DFT results

With r2SCAN+rVV10, we obtain for a surface Ga atom (bonded to 5 O, and to O of the adsorbate; 1.7 Å below the adsorbate-free surface's top heavy atom) beside reacted HCOOH (split into CHO2 (on Ga) and H (on O)) on hydroxylated β-Ga2O3(010), with 5.8 terminal OH and 5.8 bridging OH per nm² (coverage 0.73 per nm²) (remark: other products may be lower) a shortest bond length Ga-O of 1.91 Å, a longest bond length Ga-O of 2.12 Å and a bond length Ga-O (to the adsorbate) of 2.03 Å.